First-principles data

With r²SCAN, we obtain for the point defect Bi_Zr in HZO [Cmmm, No. 65] a Q_Bader(Bi), q = +1 of 2.68 e and a Q_Bader(Bi), q = -1 of 2.03 e. Calculations on the gas-phase reaction Cu(nacnac)(PF3) → Cu(nacnac) + PF3 (nacnac: N,N'-dimethyl-2,4-pentanediiminato) with ωB97M-V//PBE0-D3(BJ) (remark: this method missed its lab check) yield a bond dissociation enthalpy, ΔH_298 of 114.0 kJ/mol, a ΔG_r at 298 K and 1 bar of 67 kJ/mol, a ΔG_r at 500 K and 1 bar of 33 kJ/mol and a ΔG_r at 700 K and 1 bar of -1 kJ/mol. With PBEsol on r2SCAN+rVV10 geometries, we obtain for perovskite BaTiO3 with 7 Ca for Ba in 8 formula units (one quasi-random cell, stress-free, space group Pm, pseudocubic axes a ≤ b ≤ c) (remark: not checked against measurements) a mean Z*_aa(Ca) of 2.53 e, a mean Born charge of calcium in the b direction of 2.53 e, a mean Born effective charge Z*_cc of Ca of 2.55 e, a mean Z*_aa(Ba) of 2.66 e, a mean Born charge of barium in the b direction of 2.68 e and a mean Born effective charge Z*_cc of Ba of 2.83 e. Calculations on an N atom (in F2N; bonded to 2 F, and to C of the surface) of reacted NF3 (split into CH3F2N (with CH3 from the slab, with no bond to the surface) and F (on Si)) on α-cristobalite SiO2(101) with 4.9 Si-CH3 per nm² (coverage 0.61 per nm²) with r2SCAN ΔSCF on r2SCAN+rVV10 geometries (remark: not checked against measurements; other products may be lower) yield an initial-state term of ΔE_B(N 1s) relative to N attached to 3 F in NF3 gas of -3.59 eV. Calculations on the reaction O-H* + Hf(NMe2)4 → O-Hf(NMe2)3* + HNMe2 (Hf(NMe2)4 = tetrakis(dimethylamido)hafnium) at a full inhibitor layer of butanal (bound by butanal + H* → C4H9O*; 3.0 per nm²) on hydroxylated monoclinic ZrO2(-111), with 4.5 bridging OH per nm² (1.33 nm² cell, gas at 10 Pa) with transition-state theory on ωB97M-V//r2SCAN+rVV10 (remark: not checked against measurements; an unconfirmed saddle; the separated products may be too high; with estimated vibrations) yield a log10(r_net / s⁻¹) per site at 150 °C, competing reactions neglected of -9.9, a log10(r_net / s⁻¹) per site at 250 °C, competing reactions neglected of -9.4 and a log10(r_net / s⁻¹) per site at 350 °C, competing reactions neglected of -9.1. With r²SCAN, we obtain for Ru impurity at the Σ5 (310)[001] symmetric tilt grain boundary in face-centered cubic Cu (one solute atom per 0.81 nm²) (remark: only its sign was checked against measurements) a change in Griffith work of interfacial separation per solute atom (Rice-Wang, negative if embrittling), solute kept at the site where cleavage finds it of 0.90 eV and a change in the Griffith work of interfacial separation due to the solute (solute left at the site where cleavage finds it) of 0.18 J/m². With harmonic transition-state theory on r2SCAN+rVV10//rev-vdW-DF2, we obtain for the bond scission of adsorbed AlH2F that gives AlH2* and F* on molybdenum (110) (remark: the same calculation in rev-vdW-DF2 missed its lab check on barriers) a log10(k_1/s⁻¹), forward step, T = 200 °C of 1.3, a log10(k_1/s⁻¹), forward step, T = 300 °C of 3.3, a log10(k_1/s⁻¹), forward step, T = 400 °C of 4.7, a log10 of the reverse rate constant in s⁻¹ at 300 °C, per site at unit coverages of 9.7 and a log10 of the reactive uptake coefficient per gas-surface collision at T = 300 °C of 0.0. With PBE0-D3(BJ)//ωB97X-D3(BJ), we obtain for the gas-phase reaction e + Cu(PF3) → PF3⁺ + Cu + 2e (remark: not checked against measurements) a thermodynamic energy threshold E_thr at 0 K of 11.51 eV.